Computed values

BSE on r²SCAN run on NH3OF4 in R3 finished: nitrogen K-edge XANES linear dichroic signal = 26.185 Mb, BSE core-exciton binding energy of the first N K-edge peak = 8.9 eV